Relaxed structures from a DFT study of the gas-phase oxidative addition Cu(hfac) + N2H4 → Cu(hfac)(NH2)2; hfac: hexafluoroacetylacetonate

They can include metastable forms and fragments. Learned potentials proposed many of the starting structures.

A free molecule (5 C, 1 Cu, 6 F, 5 H, 2 N and 2 O atoms, singlet), relaxed in ωB97X-D3(BJ):
21
pbc="F F F"
Cu -1.64 -0.217 -0.241
N -3.166 0.025 0.73
H -2.923 0.869 1.254
H -3.928 0.302 0.114
N -2.716 -0.806 -1.593
H -2.131 -1.545 -1.991
H -3.525 -1.285 -1.206
O -0.604 0.7 1.1
C 0.652 0.765 1.13
C 1.565 0.201 0.234
H 2.631 0.338 0.392
C 1.117 -0.538 -0.867
O -0.07 -0.789 -1.199
C 2.156 -1.144 -1.84
F 1.998 -2.473 -1.906
F 1.982 -0.635 -3.067
F 3.418 -0.894 -1.46
C 1.182 1.589 2.327
F 2.523 1.629 2.365
F 0.731 2.85 2.246
F 0.748 1.059 3.478

The reactants' complex (5 C, 1 Cu, 6 F, 5 H, 2 N and 2 O atoms, singlet), relaxed in ωB97X-D3(BJ):
21
pbc="F F F"
Cu -1.035 0.588 -1.343
O -0.1 1.922 -0.354
C 0.66 1.704 0.625
C 1.01 0.497 1.241
H 1.694 0.534 2.084
C 0.526 -0.763 0.829
O -0.255 -1.03 -0.105
C 0.99 -2.011 1.625
F -0.067 -2.586 2.228
F 1.529 -2.917 0.791
F 1.901 -1.737 2.574
C 1.265 3.012 1.194
F 1.938 3.667 0.234
F 0.284 3.818 1.636
F 2.113 2.805 2.217
N -2.14 -0.506 -2.549
H -3.092 -0.518 -2.188
H -2.178 -0.11 -3.483
N -1.588 -1.827 -2.659
H -1.127 -2.039 -1.78
H -2.328 -2.503 -2.819
